DFT results

Crystal & Symmetry & Case & Method & Remark & Result \\
\hline
NF3 on an otherwise clean Cu(100) surface & - & molecular adsorbate, areal density 0.99 nm⁻² & vdW-DF2 & the same calculation in r2SCAN+rVV10 missed its lab check; at best metastable, as a reacted form is lower in r2SCAN+rVV10 & electronic adsorption energy ΔE_ads, exothermic negative -0.16 eV \\
TiSi2 (titanium disilicide) & #70 & C–vacancy complex (C_i–V_Ti), in a hole beside the vacant site, with a the shortest axis and c the longest & DFT-r2SCAN & not checked against measurements & formation energy relative to the most stable C site in the extreme Ti-rich limit, where a native defect has zero formation energy 3.52 eV; formation energy relative to the most stable C site in the extreme Si-rich limit, where a native defect has zero formation energy 0.00 eV; E_f − E_f,min for C sites at mid-range chemical potentials 1.69 eV \\
amorphous mixed oxide of indium, gallium and zinc in the atomic proportions 2:3:1 & - & Ga atom (bonded to 5 O; 2.96 Å from the defect) at interstitial H (charge +1; as a hydroxyl; nearest metals Ga at 2.3 Å, Zn at 2.5 Å, In at 2.6 Å, Ga at 3.0 Å and In at 3.2 Å) & DFT-r2SCAN & not checked against measurements; a learned potential made the glass; without the cell's charged background, about 0.2 eV higher per unit of positive charge; with the core hole its sign may differ & initial-state contribution to the Ga 1s binding energy shift from the average over Ga atoms in the defect-free film 0.62 eV; defect-induced initial-state shift in the Ga 1s binding energy of the same atom 0.07 eV \\
elementary step CF3CHO* → CF3CO* + H* on N-covered Ir(111) with 3.9 preadsorbed N atoms per nm² & - & periodic surface cell of 1.03 square nanometres & harmonic transition-state theory on rev-vdW-DF2 & this method missed its lab check on clean surfaces' barriers & log10 k_fwd (s⁻¹) at 200 °C 12.1; log10 k_fwd (s⁻¹) at 300 °C 12.2; log10 k_fwd (s⁻¹) at 400 °C 12.2; 300 °C reverse rate constant per site at unit coverages, log10(k/s⁻¹) 6.9 \\
elementary step HCOOH(ad) → CHOH(ad) + O(ad) on acac-modified Mo(110) (ligand density 2.3 nm⁻²) & - & 1.75 nm² cell, acac: acetylacetonate & r2SCAN+rVV10//rev-vdW-DF2 & not checked against measurements; the layer has a lower arrangement that the search missed & ΔE_rxn (species adsorbed separately) -1.68 eV \\
non-crystalline In-Ga oxide of metal composition In:Ga = 3:1 & - & O atom (bonded to 1 In and 2 Ga; 2.80 Å from the defect) at an O vacancy holding one H (charge +1; as H on metal; the missing O was bonded to 3 In and 1 Ga; nearest metals Ga at 1.8 Å, In at 2.2 Å, In at 2.3 Å, In at 2.8 Å and Ga at 3.4 Å) & LAK on r2SCAN geometries & such values missed their lab check; a learned potential made the glass & ¹⁷O NMR quadrupolar coupling parameter C_Q 5.12 MHz \\
SnF4 surface with (001) orientation & - & reaction Sn* + 4 F* + NH3(g) → Sn vacancy + SnF3(NH2)(g) + HF(g) at a top Sn atom (originally bonded to 6 F), in-plane supercell area: 1.65 nm2 & ωB97M-V//r2SCAN+rVV10 & r2SCAN+rVV10 missed its lab check on which materials etch & net reaction energy per atom removed 4.56 eV \\
Cl at the asymmetric 52.2° grain boundary (3 -4 0)/(2 -11 10) (Σ75) in CsCl-type NiAl & - & lowest arrangement found, 3.25 solute atoms per nm² & RPBE & not checked against measurements; the solute changed the boundary's structure; counted from an added atom in the bulk, though it's lower there on a host's site; a lower structure may exist & segregation energy from an interstitial site in bulk NiAl (negative if bound) (mean per solute atom) -5.23 eV \\
T-phase (P42/nmc) Hf0.5Zr0.5O2 (100) film with 8 layers of metal ions and vacuum on both sides & - & indices in the a, b, c = 3.6, 3.6, 5.2 Å setting, Hf/Zr alternating plane by plane, after adsorption of 1 H2O per side per 37 Å² cell & r2SCAN+rVV10 & not checked against measurements; it may have no barrier to the lower form; only metastable & mean cation Bader charge Q_B in cation layer 1 from the surface, averaged over the upper and lower faces 2.63 e; mean cation Bader charge Q_B in cation layer 2 from the surface, averaged over the upper and lower faces 2.68 e; mean cation Bader charge Q_B in cation layer 3 from the surface, averaged over the upper and lower faces 2.67 e; mean cation Bader charge Q_B in cation layer 4 from the surface, averaged over the upper and lower faces 2.68 e \\
hydroxylated anatase TiO2(001), with 4.7 terminal OH per nm² & - & C atom (in C4H8O; bonded to 2 H and 2 C; one of 2 alike) of reacted butanal (turned into C4H9O2 (with OH from the slab, on Ti)), coverage 0.78 per nm² & r2SCAN ΔSCF on r2SCAN+rVV10 geometries & the real surface's full reconstruction is left out; other products may be lower & C 1s core ionization energy (relative to the vacuum level of the surface with no adsorbate, calibrated using one experimental peak) 290.03 eV \\
one N atom on a free-standing h-BN monolayer with a single-hexagon pore (six atoms removed), each of the 6 pore-edge atoms saturated by one H & - & - & r2SCAN+rVV10 & barely checked against measurements; a lower state that displaces an atom of the sheet isn't counted & BE at the most stable site (vs. gas-phase atom, positive if bound) 0.72 eV; E_ads(½ N2) at the deepest site 4.06 eV; ΔE vs a pristine-sheet adatom (deepest site) -0.54 eV \\
W & Im-3m & C-O pair (interstitial C and interstitial O), 108-site supercell, 3.63 Å apart, sharing 1 host neighbour, C beside 6 W, O beside 4 W & DFT-r2SCAN & - & relaxation volume change ΔV_rel on pairing -0.2 Å³; largest shift in position of any host atom 0.37 Å; Bader charge on C -1.66 e; shortest C-W interatomic distance 1.95 Å; Bader charge on O -1.27 e; shortest O-W interatomic distance 1.96 Å \\
amorphous mixed oxide of indium, gallium and zinc in the atomic proportions 1:2:1 & - & O atom (neighbours Ga at 1.86 Å (which has 4 O), Ga at 1.92 Å (3 O), Ga at 1.93 Å (4 O); 2.87 Å from the defect) at an O vacancy holding one H (charge 0; as H on metal; the missing O was bonded to 1 In and 2 Ga; nearest metals Ga at 1.8 Å, Ga at 2.3 Å, Ga at 3.1 Å, In at 3.4 Å and Ga at 3.5 Å) & HSE06 on r2SCAN geometries & a learned potential made the glass; this form is never the stable one in HSE06 & s-orbital spin population in the atom's PAW sphere 0.008 electrons; n_p↑ − n_p↓ within the atomic PAW sphere 0.047 electrons \\
amorphous InGaZnO4 (cooled at 3 K/ps) & - & O atom (bonded to 2 Ga and 2 Zn; 3.17 Å from the defect) at an O vacancy (charge +2; the missing O was bonded to 2 In and 1 Ga; nearest metals Ga at 2.3 Å, In at 2.5 Å, Zn at 2.6 Å, In at 2.9 Å and Zn at 3.2 Å) & LAK on r2SCAN geometries & such values missed their lab check; a learned potential made the glass; includes a lasting rearrangement of the glass & ¹⁷O NMR quadrupolar coupling parameter C_Q 3.04 MHz \\
amorphous mixed oxide of indium, gallium and zinc in the atomic proportions 5:1:6 & - & O atom (bonded to 4 Zn at 1.94 to 2.00 Å), quenched, defect-free, sample ID 6 & HSE06 on r2SCAN geometries & such values missed their lab check; a learned potential made the glass & ¹⁷O NMR quadrupolar coupling parameter C_Q -2.09 MHz \\
amorphous SiO2 of ordinary density, built by bond switching & - & reaction Si-O + HBr → Si-Br + H-O of one molecule with one Si-O bond, at one 1.63 Å bond picked for a low product, with the attacked Si bonded to 4 O, and the leaving O to 2 Si at an angle of 133° to the bond & rev-vdW-DF2 on r2SCAN+rVV10 geometries & the same calculation in r2SCAN+rVV10 missed its lab check on reaction energies; the glass is a bond-switching model & ΔE_rxn (vs. free molecule + empty glass, negative = favourable) 0.03 eV \\
single Cs atom on freestanding 1T-PtSe2 monolayer with two Se vacancies at nearest sites on opposite faces & - & - & HSE06+rVV10 on r2SCAN+rVV10 geometries & the same calculation in r2SCAN+rVV10 missed its lab check & binding strength at the deepest site, measured from the isolated atom (positive if bound) 3.51 eV; transition-state energy for penetration relative to the free atom -0.14 eV; ΔE at the most stable site, relative to an adatom on the defect-free sheet -1.37 eV; ΔE_TS for passing through the sheet (ref. adatom on pristine sheet) 2.00 eV \\
In2SSe (GaSe structure) bilayer, AbbA BaaB, layers ordered Se-In-In-S then S-In-In-Se going up & - & site order: bottom to top, uppercase = anion & DFT (LDA) & not checked against measurements & spacing of the atomic planes bounding the van der Waals gap 2.836 Å; wavenumber of the rigid-layer shear mode 14.8 cm^-1; interlayer breathing mode of rigid layers 27.2 cm^-1 \\
Si(001)-2×1 with all other surface sites capped by H & - & band of the rock of GeH3 bonded to Sn (2 modes per cell) at the reacting site after the step Ge2H6(g) → GeH3* + GeH3* (at the two atoms of one dimer (bare Si and bare Sn)), slab model with a cell area of 2.4 nm² & rev-vdW-DF2 & not checked against measurements; the product may have lower forms & I_IR per cell (E ⊥ surface) 0.2 km/mol \\
otherwise clean InN(11-20) & - & reaction NH3(g) + H* → NH2* + H2(g) (exchange with a surface group; the molecule's H atom bonds to the surface group's H atom, and the rest of the molecule stays on the surface) at a surface In atom, 1.40 nm² cell & HSE06-D3(BJ)//r2SCAN+rVV10 & not checked against measurements; a higher saddle may lie on the way; a lower path may exist; the barrier may be largely the molecule's release from another site; the saddle covers only a later part of the step; the saddle covers only part of the step & reverse activation energy from the adsorbed products 0.09 eV \\
monoclinic zirconium(IV) oxide & - & substitutional Ru on the Zr site, charge +2, spin 1, about C1 symmetry, nucleus: Ru with 7 O at 1.84 to 2.15 Å, part of the defect and with the most spin & DD-PBE0 on HSE06 geometries & transition-metal guests' couplings missed their lab check; the ground state is unsure; the orbital term is left out, and may be large & ¹⁰¹Ru isotropic hyperfine constant 63.6 MHz; dipolar hyperfine coupling T of ruthenium-101 (A∥ = a_iso + 2T) -8.84 MHz \\
aqueous cleavage of the Si-O bond of SiF-O at a corner of the prism Si6O9, on the edge between its two triangles, whose other corners bear H (a cluster model of SiO2) by water & - & model with 3 extra explicit waters, reacting associatively in pure water & LC-ωPBE-D3(BJ)/SMD//B3LYP-D4 & this method missed its lab check & Gibbs energy ΔG at 25 °C of the third intermediate (an adduct) referenced to infinitely separated reactants 56.9 kJ/mol; ΔG_TS4 relative to the sum of the isolated reactants (Si-O scission, T = 25 °C) 59.8 kJ/mol; Gibbs free energy of the product complex relative to the separated reactants at 25 °C 12.2 kJ/mol \\
one CO2 molecule on freestanding h-BN monolayer with a 13-atom hole formed by removing the three rings about one B, its 9 dangling-bond rim atoms each capped by one H & - & - & HSE06-D3(BJ) on r2SCAN+rVV10 geometries & r2SCAN+rVV10 missed its lab check on the few such cases measured; partly strain, at r2SCAN+rVV10's lattice constant & activation energy for permeation from the physisorbed state 0.109 eV \\
β-Ga2O3 & C2/m & C on O's site next to N on O's site, charge +1, at a 3-fold site of O, C1 symmetry, local vibrational mode: the highest of 2, mainly a stretch of N-C & DFT-r2SCAN & its lab check passed, but had no case like this & harmonic wavenumber shift Δν for ¹⁵N-for-¹⁴N substitution at the defect's nitrogen atom -21.8 cm^-1; change in harmonic wavenumber when the defect's carbon-12 atom is replaced by carbon-13 -31.6 cm^-1 \\
C & Fd-3m & Be on C's site next to a vacancy of C, net spin 2 μB at charge -2 and 1 μB at charge -3 & HISS & an unsure charge correction; this method missed its lab check & (2-/3-) charge transition level above the VBM 5.42 eV; (2-/3-) charge transition level below the CBM 0.60 eV \\
bare NiO(100) & - & reaction NiCl2(NH3)* + NH3(g) → NiCl2(NH3)2* at a top Ni atom (originally bonded to 5 O), 1.38 nm² cell & r2SCAN+rVV10 & not checked against measurements & reaction energy of the ligand uptake step -0.78 eV \\
short-circuited Ni(111)/wurtzite ZnO(0001)/Ni(111) capacitor & - & 8-cation-layer film, fcc Ni electrodes strained to the film's lattice, monodomain, sharp interfaces & r2SCAN+rVV10 & this method missed its lab check; a band edge is near the Fermi level in r2SCAN+rVV10, so carriers may spill into the film; includes any change in the interface's bonding & change in electron Schottky barrier height on polarization reversal (P away from minus toward the electrode) -0.85 eV; effective screening length λ_eff -0.042 Å \\
the reaction SiH3N(CH3)2* → N(CH3)2* + SiH3* on Si-terminated TaSi2(10-12) precovered with 3.9 N(CH3)2 per nm² & - & 1.53 nm² cell & harmonic transition-state theory on r2SCAN+rVV10//rev-vdW-DF2 & the same calculation in rev-vdW-DF2 missed its lab check on clean surfaces' barriers; an adsorbed state may be short-lived; it may split as it lands; the barrier may be far too high, as the path may not begin at the reactant's lowest pose; the layer rearranges into a higher form than its reference, and a lower one may exist; a lower path, on which other bonds change too, may exist; may be too fast, as any rise to the separated fragments isn't counted & log10 k_fwd (s⁻¹) at 200 °C -1.8; log10 k_fwd (s⁻¹) at 300 °C 0.2; log10 k_fwd (s⁻¹) at 400 °C 1.6 \\
β-Si3N4(0001) with 6.0 Si-H and 6.0 NH per nm² & - & surface Si atom (bonded to H and 2 N, and to O of the adsorbate; 0.1 Å below the adsorbate-free surface's top heavy atom) beside reacted O3 (split into OH (with H from the slab, on Si), O (on Si) and O (on N)), areal coverage of 0.67 per square nanometer & r2SCAN on r2SCAN+rVV10 geometries & other products may be lower & Q_Bader of Si (ground state) 3.00 e; QTAIM charge of Si in the presence of the core hole, including the hole's charge 2.82 e \\
gas-phase abstraction Cu(P(CH3)3)(acac) + Cl → Cu(CH3C(O)CHC(CH2)O)(P(CH3)3) + HCl & - & acac: acetylacetonate & ωB97X-D3(BJ) & - & entropy of activation at 298 K with respect to the free reactants (doublet channel, 1 bar standard state) -118.0 J/(mol K); ΔZPVE from the separated reactants to the doublet TS -18.1 kJ/mol \\
Si on C's site near the interface of nitrided SiO2 on the polar faces of 4H-SiC & - & 5.8 Å into the 4H-SiC from interface 2, the C face, (000-1), of 4H-SiC against nitrided SiO2, at a site bonded to 4 Si & DFT-r2SCAN & one site in one model; one charge is only metastable; the same calculation in HSE06 missed its lab check & +2/+1 trap level above the valence band edge of 4H-SiC -0.32 eV \\
Al(CH3)2Cl adsorbed on Al-terminated RuAl(100) precovered with 2.5 acac per nm² & - & 1.61 nm² cell, acac: acetylacetonate & rev-vdW-DF2 & this method missed its lab check on clean surfaces; the clean surface's cell may differ in width; it binds differently on the clean surface & change in adsorption energy relative to the clean surface (positive = weaker binding) -0.06 eV \\